At the r2SCAN+rVV10//rev-vdW-DF2 level, *N₂H₄ → *NH₂NH + *H on Mo(110) predosed with iodine to 6.2 atoms nm⁻² (A = 1.12 nm²) (remark: the same calculation in rev-vdW-DF2 missed its lab check on clean surfaces' barriers) shows an activation barrier from the adsorbed reactant of 0.81 eV, a reverse activation barrier from the separately adsorbed products of 1.86 eV and an energy of the transition state less that on the clean surface, both relative to the gas of 0.87 eV.